Simulation summary

formula & space group & case & method & remark & WF [eV] \\
\hline
BaCaSb & P4/nmm & (100) surface, 9.9 Å film & HSE06 & - & 2.74 \\
tetragonal NbGa intermetallic & I4$_{1}$/amd & (001) surface, 9.8 Å film & TM & doubtful & 4.07 \\
SnMoSe4 & - & sheet & optB86b-vdW & - & 5.52 \\
rhombohedral Zr$_{4}$C$_{3}$P & R$\bar{3}$m & (11$\bar{2}$0) surface, 8.4 Å film & vdW-DF-cx & - & 3.39 \\
monoclinic V$_{7}$Mo$_{2}$ intermetallic & C2/m & (100) surface, 13.5 Å film & r2SCAN+D3(BJ)-ATM & - & 3.81 \\
HfPtGe & P-62m & (10-10) surface, 17.4 Å film & r2SCAN & - & 3.54 \\
Pt$_{4}$Pd$_{5}$Zn$_{4}$ intermetallic & - & (110) thin film, about 14 Å thick (on the ordered crystal's own axes) & HISS & - & 4.98 \\
LaIn intermetallic & - & (110) thin film, about 14 Å thick & AM05 & - & 2.53 \\
hexagonal ZnLaAsN & P6$_{3}$mc & (11$\bar{2}$0) surface, 4.0 Å film & HSE06 & - & 4.26 \\
hexagonal HfRuGa intermetallic & P$\bar{6}$2m & (10$\bar{1}$0) surface, 18.2 Å film & r2SCAN & - & 4.38 \\
rhombohedral La$_{2}$Pd$_{6}$P (lanthanum palladium phosphide) & R$\bar{3}$m & (0001) surface, 17.0 Å film & OFR2 & - & 4.08 \\
ScFeSi & P4/nmm & (100) surface, 5.8 Å film & PBEsol & - & 4.12 \\